{"formula": "ordered Zr0.5Ti0.5NbN2", "sg": "Pmm2", "xc": "PBEsol", "K_0 [GPa]": 304}
{"formula": "Bi6S2Se2Te5", "sg": "C2/m", "xc": "rVV10", "K_0 [GPa]": 32}